Calculated properties

| Compound | Space group | Case | Functional | Remark | γ_surf [J/m^2] |
|---|---|---|---|---|---|
| Mo1 N4 Nb2 Zr1(11-20) surface | P3m1, no. 156 | 7.5 Å thin film | PBEsol | - | 2.37 |
| As1 Ce1 O1 Ru1(100) surface | P4/nmm, no. 129 | 8.1 Å thin film | r2SCAN+SOC | doubtful: it includes the strain energy of another functional's geometry | 1.52 |
| Rh2In2Sn | P-3m1 | (10-10) surface, 11.5 Å film | r2SCAN | - | 1.39 |
| Ti2In | P63/mmc | (11-20) surface, 4.7 Å film | PBEsol | - | 1.64 |
| Al3 Sc5(110) surface | P4/mmm, no. 123 | 4.4 Å thin film | PET-OMAD-S (machine-learned potential) | - | 1.23 |
| Au1 In4 Ti5(101) surface | P4/mmm, no. 123 | 11.7 Å thin film | LDA | doubtful: it includes the strain energy of another functional's geometry | 1.91 |
| Ir2 Rh1(0001) surface | P-3m1, no. 164 | 13.2 Å thin film | LDA | doubtful: it includes the strain energy of another functional's geometry | 2.85 |
| chromium(III) nitride (CrN) | I4/m, no. 87 | (110) facet, 15.9 Å thin film | SOGGA | doubtful: it includes the strain energy of another functional's geometry | 1.48 |